Simulation summary

methyl-terminated OSG (SiCOH) with Me/Si ≈ 0.33 (Si30C10O55H30 cell), one H2O molecule, at the bottleneck of one simulation cell, centered 1.86 Å from the nearest atom of the unperturbed glass, shortest guest–host contact H···O 1.91 Å by r2SCAN on r2SCAN+rVV10 geometries (remark: not checked against measurements; the glass is a bond-switching model) → bottleneck energy of the easiest permeation path through the glass, relative to the permeant in vacuum -0.06 eV, diffusion energy barrier ΔE_diff (top of the easiest pathway through the glass, with the lowest-energy site as zero) 0.35 eV
densified form of amorphous SiO2, one N2 molecule, passing through a ring of 7 Si and 7 O at one periodic cell's bottleneck, centred 1.85 Å from the nearest atom of the undisturbed structure, closest contact 2.38 Å between N of the gas and O of the glass by r2SCAN+rVV10 (remark: not checked against measurements; the glass is a bond-switching model) → bottleneck energy of the easiest permeation path through the glass, relative to the permeant in vacuum 2.49 eV, diffusion energy barrier ΔE_diff (top of the easiest pathway through the glass, with the lowest-energy site as zero) 2.22 eV, ΔE_ZPE for the barrier to permeation 0.07 eV
organosilicate glass (SiCOH) with 25% of its bridges as Si-CH2-Si (Si32C16O48H32 model), one triplet O2 molecule, at the bottleneck of one simulation cell, centered 1.78 Å from the nearest atom of the unperturbed glass, shortest guest–host contact O···H 2.22 Å by r2SCAN on r2SCAN+rVV10 geometries (remark: not checked against measurements; the glass is a bond-switching model; the search can miss sites where the gas takes an electron or reacts) → bottleneck energy of the easiest permeation path through the glass, relative to the permeant in vacuum 0.23 eV, diffusion energy barrier ΔE_diff (top of the easiest pathway through the glass, with the lowest-energy site as zero) 0.32 eV
Si4O5N2 with an amorphous structure, one Ne atom, bottleneck of one cell, ring = 6 Si + 1 N + 5 O, d(bottleneck center–nearest atom) = 2.07 Å in the unperturbed host, guest–host d_min = 2.35 Å for Ne···O by rev-vdW-DF2 on r2SCAN+rVV10 geometries (remark: not checked against measurements; a learned potential made the glass) → bottleneck energy of the easiest permeation path through the glass, relative to the permeant in vacuum 0.80 eV, diffusion energy barrier ΔE_diff (top of the easiest pathway through the glass, with the lowest-energy site as zero) 0.90 eV
SiN:H (amorphous, H content 20 at.%, model Si44N62H26), one CH4 molecule, one supercell's bottleneck, ring window of 9 Si + 9 N atoms, centered 1.72 Å from the nearest atom of the guest-free host, minimum contact distance d(H–H) = 1.74 Å by rev-vdW-DF2 on r2SCAN+rVV10 geometries (remark: not checked against measurements; the glass is a bond-switching model) → bottleneck energy of the easiest permeation path through the glass, relative to the permeant in vacuum 1.92 eV, diffusion energy barrier ΔE_diff (top of the easiest pathway through the glass, with the lowest-energy site as zero) 2.33 eV
HfSiO4 with an amorphous structure, one Ar atom, bottleneck of one cell, ring = 3 Hf + 4 Si + 7 O, d(bottleneck center–nearest atom) = 1.96 Å in the unperturbed host, guest–host d_min = 2.47 Å for Ar···O by r2SCAN on r2SCAN+rVV10 geometries (remark: not checked against measurements; a learned potential made the glass; bonds of the glass change) → bottleneck energy of the easiest permeation path through the glass, relative to the permeant in vacuum 2.33 eV, diffusion energy barrier ΔE_diff (top of the easiest pathway through the glass, with the lowest-energy site as zero) 2.04 eV
a-SiOCN containing 11 at.% H (Si40O40N18C10H14 cell), one Xe atom, one cell's bottleneck, ring composition 9 Si, 6 N, 3 O, center 1.75 Å from the nearest unperturbed host atom, shortest guest–host distance 2.48 Å (Xe–H) by rev-vdW-DF2 on r2SCAN+rVV10 geometries (remark: not checked against measurements; the glass is a bond-switching model) → bottleneck energy of the easiest permeation path through the glass, relative to the permeant in vacuum 2.50 eV, diffusion energy barrier ΔE_diff (top of the easiest pathway through the glass, with the lowest-energy site as zero) 2.84 eV
HfAl2O5 with an amorphous structure, one He atom, bottleneck of one cell, ring = 2 Al + 2 Hf + 4 O, d(bottleneck center–nearest atom) = 1.59 Å in the unperturbed host, guest–host d_min = 1.99 Å for He···O by PBE0-D3(BJ) on r2SCAN+rVV10 geometries (remark: not checked against measurements; a learned potential made the glass) → bottleneck energy of the easiest permeation path through the glass, relative to the permeant in vacuum 1.69 eV, diffusion energy barrier ΔE_diff (top of the easiest pathway through the glass, with the lowest-energy site as zero) 1.43 eV